Simulation summary

1. ZrTiAs2Te2 in Imm2: SevenNet-l3i5 (machine-learned potential) VRH shear modulus G 33.96 GPa, E_Hill 88.07 GPa, polycrystalline Poisson's ratio ν (Hill average) 0.297, aggregate compressional wave velocity VP 4.142 km s⁻¹, transverse sound velocity vt of the polycrystalline aggregate 2.227 km s⁻¹, Debye temperature (elastic) 264.2 K
2. Al₇InP₈ in #164: r²SCAN electronic DOS in a window of about ±0.4 eV centered on the Fermi energy 0.179 states/eV per atom, AlP–InP mixing energy (P63/mmc endmembers as reference) 36.01 meV/atom
3. AlCuTi₆ in #187, neutral native titanium interstitial (Tiᵢ), 24-atom cell, from the pure elements: PET-MAD-S 1.6 (machine-learned potential) defect formation energy 2.17 eV
4. RhBr3, Te substituting for Br in a sheet, 1 in 24: HSE06 unit-cell parameter a 6.370 Å, vertical height h between the lowest and highest atoms 2.924 Å, mean dopant–neighbour distance over the 2 closest atoms 2.540 Å, change in the in-plane area per atom 0.610 %
5. TiPt2Al4 in R-3m: r²SCAN electronic DOS in a window of about ±0.2 eV centered on the Fermi energy 0.507 states/eV per atom, degree of spin polarisation around EF 63.15 %, largest local magnetic moment (spin contribution) 0.821 μB
6. In₅Rh₂(1 0 0) slab in #12, 13.2 Å film: LDA computed energy band gap 0.00 eV
7. C₂GaV₃ in #194: LDA electronic DOS in a window of about ±0.4 eV centered on the Fermi energy 0.560 states/eV per atom
8. Co₈Ta(1 1 0) slab in #139, 10.6 Å film: HSEsol computed energy band gap 0.00 eV
9. Br₂CdI₂Pb in #12, two-dimensional (2D) nanosheet, 1 layer: r²SCAN+D3(BJ) me* 0.73 mₑ
10. AlCu₄Ga₃Sc₂ in #115, zinc incorporated on the copper sublattice (Zn_Cu) (site 1 of 3), 1 in 16: MACE-MPA-0 (machine-learned potential) ΔE_sub -0.08 eV
11. CdHg₄Se₂Te₃ in #160: Stillinger-Weber (force field) VRH shear modulus G 16.91 GPa, E_Hill 45.15 GPa, C11 70.72 GPa, C12 34.81 GPa, C13 31.89 GPa, C33 72.37 GPa
12. Bi₂GaIn₆(1 1 0) slab in #12, 9.3 Å film: HISS electronic DOS in a window of about ±0.2 eV centered on the Fermi energy 0.357 states/eV per atom
13. Ag₂CuFrSe₂ in #12, neutral silver on the copper site (Ag_Cu), 24-atom cell: HISS computed largest energy gap near the Fermi level 3.046 eV, computed E_gap (HOMO-LUMO) 3.046 eV
14. Al₅InN₅P in #8, neutral nitrogen vacancy defect (Vac_N) (site 3 of 5), 36-atom cell, from the pure elements: PBEsol defect formation energy 4.26 eV
15. La₃Ru₂Zn₉ in #12, neutral oxygen at an interstitial site (Oᵢ), 28-atom cell: r²SCAN electronic DOS in a window of about ±0.4 eV centered on the Fermi energy 0.541 states/eV per atom
16. PbS₆Ta₃ in #193, antimony incorporated on the tantalum sublattice (Sb_Ta) (site 1 of 2), 1 in 12: r²SCAN ΔE_sub 5.06 eV